First-principles data

## the gas-phase silylation Ti(CH3)Cl3 + SiH4 → Ti(SiH3)(CH3)Cl2 + HCl
transition-state theory with Eckart tunneling on PW6B95-D3(BJ)//ωB97X-D3(BJ) results
remark: not checked against measurements
log10 of the rate constant in cm³ molecule⁻¹ s⁻¹ (100 °C, high-pressure limit): -39.3
log10 of the rate constant in cm³ molecule⁻¹ s⁻¹ (200 °C, high-pressure limit): -33.7
log10 of the rate constant in cm³ molecule⁻¹ s⁻¹ (300 °C, high-pressure limit): -30.0
log10 of the rate constant in cm³ molecule⁻¹ s⁻¹ (400 °C, high-pressure limit): -27.4

## gas-phase reaction SiHCl3 + HI → SiCl3I + H2
transition-state theory with Eckart tunneling on PBE0-D3(BJ)//ωB97X-D3(BJ) results
remark: the same calculation in ωB97M-V missed its lab check on rates
log10 of the rate constant in cm³ molecule⁻¹ s⁻¹ (100 °C, high-pressure limit): -36.1
log10 of the rate constant in cm³ molecule⁻¹ s⁻¹ (200 °C, high-pressure limit): -31.2
log10 of the rate constant in cm³ molecule⁻¹ s⁻¹ (300 °C, high-pressure limit): -28.0
log10 of the rate constant in cm³ molecule⁻¹ s⁻¹ (400 °C, high-pressure limit): -25.7

## gas-phase abstraction pathway from TiBr4 + H to TiBr3 + HBr
transition-state theory with Eckart tunneling on CCSD(T)//ωB97X-D3(BJ) results
remark: not checked against measurements; its basis overbinds saddles with such heavy atoms, so the barrier is probably too low
log10 of the rate constant in cm³ molecule⁻¹ s⁻¹ (100 °C, high-pressure limit): -12.4
log10 of the rate constant in cm³ molecule⁻¹ s⁻¹ (200 °C, high-pressure limit): -11.8
log10 of the rate constant in cm³ molecule⁻¹ s⁻¹ (300 °C, high-pressure limit): -11.4
log10 of the rate constant in cm³ molecule⁻¹ s⁻¹ (400 °C, high-pressure limit): -11.1

## the gas-phase silylation WCl5 + SiH2Cl2 → W(SiHCl2)Cl4 + HCl
transition-state theory with Eckart tunneling on r2SCAN-D4//ωB97X-D3(BJ) results
remark: not checked against measurements; strong spin-orbit coupling is left out
log10 of the rate constant in cm³ molecule⁻¹ s⁻¹ (100 °C, high-pressure limit): -30.1
log10 of the rate constant in cm³ molecule⁻¹ s⁻¹ (200 °C, high-pressure limit): -26.8
log10 of the rate constant in cm³ molecule⁻¹ s⁻¹ (300 °C, high-pressure limit): -24.6
log10 of the rate constant in cm³ molecule⁻¹ s⁻¹ (400 °C, high-pressure limit): -23.1

## homogeneous gas reaction in which TaBr5 and SiH2Cl2 swap ligands to yield TaHBr4 and SiHBrCl2
transition-state theory with Eckart tunneling on r2SCAN-D4//ωB97X-D3(BJ) results
remark: not checked against measurements
log10 of the rate constant in cm³ molecule⁻¹ s⁻¹ (100 °C, high-pressure limit): -24.8
log10 of the rate constant in cm³ molecule⁻¹ s⁻¹ (200 °C, high-pressure limit): -22.8
log10 of the rate constant in cm³ molecule⁻¹ s⁻¹ (300 °C, high-pressure limit): -21.4
log10 of the rate constant in cm³ molecule⁻¹ s⁻¹ (400 °C, high-pressure limit): -20.5

## gas-phase abstraction Pt(CH3)2(cod) + H → Pt(CH2)(CH3)(cod) + H2, cod: 1,5-cyclooctadiene
transition-state theory with Eckart tunneling on ωB97M-V//ωB97X-D3(BJ) results
remark: not checked against measurements
log10 of the rate constant in cm³ molecule⁻¹ s⁻¹ (100 °C, high-pressure limit): -13.8
log10 of the rate constant in cm³ molecule⁻¹ s⁻¹ (200 °C, high-pressure limit): -13.2
log10 of the rate constant in cm³ molecule⁻¹ s⁻¹ (300 °C, high-pressure limit): -12.8
log10 of the rate constant in cm³ molecule⁻¹ s⁻¹ (400 °C, high-pressure limit): -12.4

## gas-phase reaction HF + cyclo[OSiH2OSiH2OSiH2OSiH2] → HOSiH2OSiH2OSiH2OSiH2F, second reactant: a molecular model of a siloxane ring of four Si; surface modeled: silica
transition-state theory with Eckart tunneling on PBE0-D3(BJ)//ωB97X-D3(BJ) results
remark: not checked against measurements
log10 of the rate constant in cm³ molecule⁻¹ s⁻¹ (100 °C, high-pressure limit): -22.4
log10 of the rate constant in cm³ molecule⁻¹ s⁻¹ (200 °C, high-pressure limit): -20.4
log10 of the rate constant in cm³ molecule⁻¹ s⁻¹ (300 °C, high-pressure limit): -19.1
log10 of the rate constant in cm³ molecule⁻¹ s⁻¹ (400 °C, high-pressure limit): -18.1

## gas-phase reaction TiCl4 + Si(CH3)(OSiH3)3 → Ti(CH3)Cl3 + SiCl(OSiH3)3, second reactant: a molecular model of a methyl; surface modeled: a low-k organosilicate
transition-state theory with Eckart tunneling on ωB97M-V//ωB97X-D3(BJ) results
remark: not checked against measurements; another of the model's groups binds in the highest saddle, which may lie too low
log10 of the rate constant in cm³ molecule⁻¹ s⁻¹ (100 °C, high-pressure limit): -39.7
log10 of the rate constant in cm³ molecule⁻¹ s⁻¹ (200 °C, high-pressure limit): -34.8
log10 of the rate constant in cm³ molecule⁻¹ s⁻¹ (300 °C, high-pressure limit): -31.6
log10 of the rate constant in cm³ molecule⁻¹ s⁻¹ (400 °C, high-pressure limit): -29.3

## the gas-phase protolysis MoF6 + (CH3)3CNH2 → Mo((CH3)3CNH)F5 + HF
transition-state theory with Eckart tunneling on PBE0-D3(BJ)//ωB97X-D3(BJ) results
remark: the same calculation in ωB97M-V missed its lab check on rates
log10 of the rate constant in cm³ molecule⁻¹ s⁻¹ (100 °C, high-pressure limit): -23.9
log10 of the rate constant in cm³ molecule⁻¹ s⁻¹ (200 °C, high-pressure limit): -22.1
log10 of the rate constant in cm³ molecule⁻¹ s⁻¹ (300 °C, high-pressure limit): -20.8
log10 of the rate constant in cm³ molecule⁻¹ s⁻¹ (400 °C, high-pressure limit): -20.0

## gas-phase addition pathway from MoO2Br2 + H2 to Mo(OH)2Br2
transition-state theory with Eckart tunneling on CCSD(T)//ωB97X-D3(BJ) results
remark: not checked against measurements; needs a change of spin, so may be far slower; may be far slower at low pressure; a path in another spin may be far faster; its basis overbinds saddles with such heavy atoms, so the barrier is probably too low
log10 of the rate constant in cm³ molecule⁻¹ s⁻¹ (100 °C, singlet path, high-pressure limit): -39.8
log10 of the rate constant in cm³ molecule⁻¹ s⁻¹ (200 °C, singlet path, high-pressure limit): -34.9
log10 of the rate constant in cm³ molecule⁻¹ s⁻¹ (300 °C, singlet path, high-pressure limit): -31.2
log10 of the rate constant in cm³ molecule⁻¹ s⁻¹ (400 °C, singlet path, high-pressure limit): -28.5

## gas-phase oxidative-addition pathway from RhCl(CO) + N2H4 to Rh(NH2)2Cl(CO)
transition-state theory with Eckart tunneling on r2SCAN-D4//ωB97X-D3(BJ) results
remark: the same calculation in ωB97M-V missed its lab check on rates; part of the path wasn't followed, so the barrier may be higher; needs a change of spin, so may be far slower; a far lower saddle may exist; may be far slower at low pressure; another path may be far faster
log10 of the rate constant in cm³ molecule⁻¹ s⁻¹ (100 °C, triplet path, high-pressure limit): -14.3
log10 of the rate constant in cm³ molecule⁻¹ s⁻¹ (200 °C, triplet path, high-pressure limit): -14.1
log10 of the rate constant in cm³ molecule⁻¹ s⁻¹ (300 °C, triplet path, high-pressure limit): -13.9
log10 of the rate constant in cm³ molecule⁻¹ s⁻¹ (400 °C, triplet path, high-pressure limit): -13.7

## the gas-phase oxidative addition Pt(CH3)2(cod) + SiH4 → PtH(SiH3)(CH3)2(cod), cod: 1,5-cyclooctadiene
transition-state theory with Eckart tunneling on PW6B95-D3(BJ)//ωB97X-D3(BJ) results
remark: the same calculation in ωB97M-V missed its lab check on rates; may be far slower at low pressure
log10 of the rate constant in cm³ molecule⁻¹ s⁻¹ (100 °C, high-pressure limit): -23.2
log10 of the rate constant in cm³ molecule⁻¹ s⁻¹ (200 °C, high-pressure limit): -21.3
log10 of the rate constant in cm³ molecule⁻¹ s⁻¹ (300 °C, high-pressure limit): -19.9
log10 of the rate constant in cm³ molecule⁻¹ s⁻¹ (400 °C, high-pressure limit): -19.0

## the gas-phase reaction HfCpCl3 + SiH(OSiH3)3 → Hf(Si(OSiH3)3)Cl3 + CpH, second reactant: a molecular model of a hydride; surface modeled: silica
transition-state theory with Eckart tunneling on PBE0-D3(BJ)//ωB97X-D3(BJ) results
remark: not checked against measurements; another of the model's groups binds in the highest saddle, which may lie too low
log10 of the rate constant in cm³ molecule⁻¹ s⁻¹ (100 °C, high-pressure limit): -48.5
log10 of the rate constant in cm³ molecule⁻¹ s⁻¹ (200 °C, high-pressure limit): -41.8
log10 of the rate constant in cm³ molecule⁻¹ s⁻¹ (300 °C, high-pressure limit): -37.4
log10 of the rate constant in cm³ molecule⁻¹ s⁻¹ (400 °C, high-pressure limit): -34.2

## gas-phase reaction Mo(cyclo[CH2CHCHCHCHCHCH])(CO)2 + SiH3NHSiH3 → MoH(cyclo[CH2CHCHCHCHCHCH])(N(SiH3)2)(CO)2, second reactant: a molecular model of an imide bridge; surface modeled: silicon nitride
transition-state theory with Eckart tunneling on r2SCAN-D4//ωB97X-D3(BJ) results
remark: not checked against measurements
log10 of the rate constant in cm³ molecule⁻¹ s⁻¹ (100 °C, high-pressure limit): -14.5
log10 of the rate constant in cm³ molecule⁻¹ s⁻¹ (200 °C, high-pressure limit): -14.8
log10 of the rate constant in cm³ molecule⁻¹ s⁻¹ (300 °C, high-pressure limit): -15.0
log10 of the rate constant in cm³ molecule⁻¹ s⁻¹ (400 °C, high-pressure limit): -15.1

## homogeneous gas reaction in which MoF6 and SiH2Cl2 swap ligands to yield MoHF5 and SiHCl2F
transition-state theory with Eckart tunneling on CCSD(T)//ωB97X-D3(BJ) results
remark: not checked against measurements; its basis overbinds saddles with such heavy atoms, so the barrier is probably too low
log10 of the rate constant in cm³ molecule⁻¹ s⁻¹ (100 °C, high-pressure limit): -27.0
log10 of the rate constant in cm³ molecule⁻¹ s⁻¹ (200 °C, high-pressure limit): -24.4
log10 of the rate constant in cm³ molecule⁻¹ s⁻¹ (300 °C, high-pressure limit): -22.7
log10 of the rate constant in cm³ molecule⁻¹ s⁻¹ (400 °C, high-pressure limit): -21.5

## gas-phase reaction of TiCl4 with HN(CH3)2 to form Ti(N(CH3)2)Cl3 by proton transfer and HCl elimination
transition-state theory with Eckart tunneling on r2SCAN-D4//ωB97X-D3(BJ) results
remark: the same calculation in ωB97M-V missed its lab check on rates
log10 of the rate constant in cm³ molecule⁻¹ s⁻¹ (100 °C, high-pressure limit): -19.0
log10 of the rate constant in cm³ molecule⁻¹ s⁻¹ (200 °C, high-pressure limit): -18.0
log10 of the rate constant in cm³ molecule⁻¹ s⁻¹ (300 °C, high-pressure limit): -17.3
log10 of the rate constant in cm³ molecule⁻¹ s⁻¹ (400 °C, high-pressure limit): -16.7

## the gas-phase reaction CH3CH2SH + Si(OCH3)(OSiH3)3 → CH3OH + Si(OSiH3)3(SCH2CH3), second reactant: a molecular model of a methoxy group; surface modeled: silica
transition-state theory with Eckart tunneling on r2SCAN-D4//ωB97X-D3(BJ) results
remark: not checked against measurements
log10 of the rate constant in cm³ molecule⁻¹ s⁻¹ (100 °C, high-pressure limit): -32.9
log10 of the rate constant in cm³ molecule⁻¹ s⁻¹ (200 °C, high-pressure limit): -29.6
log10 of the rate constant in cm³ molecule⁻¹ s⁻¹ (300 °C, high-pressure limit): -27.3
log10 of the rate constant in cm³ molecule⁻¹ s⁻¹ (400 °C, high-pressure limit): -25.7

## gas-phase protolysis Ru(EtCp)2 + CH3OH → Ru(CH3O)(EtCp) + EtCpH, EtCpH: 1-ethylcyclopentadiene
transition-state theory with Eckart tunneling on PBE0-D3(BJ)//ωB97X-D3(BJ) results
remark: the same calculation in ωB97M-V missed its lab check on rates
log10 of the rate constant in cm³ molecule⁻¹ s⁻¹ (100 °C, high-pressure limit): -42.8
log10 of the rate constant in cm³ molecule⁻¹ s⁻¹ (200 °C, high-pressure limit): -35.6
log10 of the rate constant in cm³ molecule⁻¹ s⁻¹ (300 °C, high-pressure limit): -31.6
log10 of the rate constant in cm³ molecule⁻¹ s⁻¹ (400 °C, high-pressure limit): -29.0

## homogeneous gas reaction in which RhCl(PF3)2 and Si2H6 swap ligands to yield RhH(PF3)2 and SiH3SiH2Cl
transition-state theory with Eckart tunneling on PBE0-D3(BJ)//ωB97X-D3(BJ) results
remark: not checked against measurements; overstated, as the saddle lies below the reactants; the pair may be trapped as a complex
log10 of the rate constant in cm³ molecule⁻¹ s⁻¹ (100 °C, high-pressure limit): -10.1
log10 of the rate constant in cm³ molecule⁻¹ s⁻¹ (200 °C, high-pressure limit): -9.8
log10 of the rate constant in cm³ molecule⁻¹ s⁻¹ (300 °C, high-pressure limit): -9.8
log10 of the rate constant in cm³ molecule⁻¹ s⁻¹ (400 °C, high-pressure limit): -10.2

## gas-phase abstraction Mo(PhEt)2 + OH → Mo(cyclo[C(CHCH3)CHCHCHCHCH])(PhEt) + H2O, PhEt: ethylbenzene
transition-state theory with Eckart tunneling on PW6B95-D3(BJ)//ωB97X-D3(BJ) results
remark: not checked against measurements; in ωB97M-V at 300 °C it's limited by collisions, so only an upper bound; overstated, as the saddle lies below the reactants
log10 of the rate constant in cm³ molecule⁻¹ s⁻¹ (100 °C, high-pressure limit): -9.3
log10 of the rate constant in cm³ molecule⁻¹ s⁻¹ (200 °C, high-pressure limit): -9.2
log10 of the rate constant in cm³ molecule⁻¹ s⁻¹ (300 °C, high-pressure limit): -9.2
log10 of the rate constant in cm³ molecule⁻¹ s⁻¹ (400 °C, high-pressure limit): -9.1

## gas-phase oxidative-addition pathway from Ru(CH2CHCHCH2)(CO)2 + SiH2Cl2 to RuH(CH2CHCHCH2)(SiHCl2)(CO)2
transition-state theory with Eckart tunneling on PBE0-D3(BJ)//ωB97X-D3(BJ) results
remark: the same calculation in ωB97M-V missed its lab check on rates; a far lower saddle may exist; may be far slower at low pressure
log10 of the rate constant in cm³ molecule⁻¹ s⁻¹ (100 °C, high-pressure limit): -18.2
log10 of the rate constant in cm³ molecule⁻¹ s⁻¹ (200 °C, high-pressure limit): -17.5
log10 of the rate constant in cm³ molecule⁻¹ s⁻¹ (300 °C, high-pressure limit): -17.1
log10 of the rate constant in cm³ molecule⁻¹ s⁻¹ (400 °C, high-pressure limit): -16.7

## vapor-phase addition reaction between Nb((CH3)3CN)(N(CH3)2)3 and SiH4 that yields Nb((CH3)3CNH)(N(CH3)2)3(SiH3)
transition-state theory with Eckart tunneling on r2SCAN-D4//ωB97X-D3(BJ) results
remark: not checked against measurements; may be far slower at low pressure
log10 of the rate constant in cm³ molecule⁻¹ s⁻¹ (100 °C, high-pressure limit): -27.3
log10 of the rate constant in cm³ molecule⁻¹ s⁻¹ (200 °C, high-pressure limit): -24.4
log10 of the rate constant in cm³ molecule⁻¹ s⁻¹ (300 °C, high-pressure limit): -22.3
log10 of the rate constant in cm³ molecule⁻¹ s⁻¹ (400 °C, high-pressure limit): -20.8

## gas-phase reaction SiCl(CH3)3 + cyclo[OSiH2OSiH2] → Si(CH3)3(OSiH2OSiH2Cl), second reactant: a molecular model of a siloxane ring of two Si; surface modeled: silica
transition-state theory with Eckart tunneling on PW6B95-D3(BJ)//ωB97X-D3(BJ) results
remark: not checked against measurements
log10 of the rate constant in cm³ molecule⁻¹ s⁻¹ (100 °C, high-pressure limit): -24.0
log10 of the rate constant in cm³ molecule⁻¹ s⁻¹ (200 °C, high-pressure limit): -22.1
log10 of the rate constant in cm³ molecule⁻¹ s⁻¹ (300 °C, high-pressure limit): -20.8
log10 of the rate constant in cm³ molecule⁻¹ s⁻¹ (400 °C, high-pressure limit): -19.8

## homogeneous gas reaction in which VOCl3 and Si2H6 swap ligands to yield VH(O)Cl2 and SiH3SiH2Cl
transition-state theory with Eckart tunneling on r2SCAN-D4//ωB97X-D3(BJ) results
remark: not checked against measurements
log10 of the rate constant in cm³ molecule⁻¹ s⁻¹ (100 °C, high-pressure limit): -28.2
log10 of the rate constant in cm³ molecule⁻¹ s⁻¹ (200 °C, high-pressure limit): -25.3
log10 of the rate constant in cm³ molecule⁻¹ s⁻¹ (300 °C, high-pressure limit): -23.4
log10 of the rate constant in cm³ molecule⁻¹ s⁻¹ (400 °C, high-pressure limit): -22.0